Calculated properties

compound	symmetry	case	theory	remark	result
orthorhombic indium orthovanadate	-	-	DFT-PBEsol	-	mean high-frequency relative permittivity 4.138; isotropically averaged refractive index n(λ → ∞) 2.034
Be₅Fe₂Al₄	C2/m, #12	Li-for-Be substitution (Li_{Be}) (site 3 of 3), 1 in every 15 substituted	DFT-PBE	-	substitutional energy 1.0 eV
diantimony triselenide	Pnma, #62	two-dimensional crystal, layer number N = 1	PBE+D3(BJ)	-	average nearest-neighbour interatomic distance 2.713 Å; geometric thickness (center to center of the outermost atoms) 6.280 Å; unit cell dimension a 3.985 Å; lattice constant b 9.674 Å
Ta₂V₃Mn	R3̄m, #166	-	DFT-PBEsol	-	DOS within ~0.4 eV of E_F 0.606 states/eV per atom
HfNbC₂(110)	P4/mmm, #123	d_slab = 4.5 Å	DFT-PBEsol	-	WF 3.3 eV
In₂AlP₂Sb	Imm2, #44	-	DFT (LDA)	-	volume 26 A^3/atom
Si₂CGe	P4̄m2, #115	neutral C vacancy (V_{C}), 32-atom supercell, elemental reference states	DFT-PBE	doubtful: it includes the strain energy of another functional's geometry	formation energy E_f 0.2 eV
Sr₂OS(112̄0)	R3̄m, #166	d_slab = 5.9 Å	DFT-PBE	-	electron affinity (EA) 2.4 eV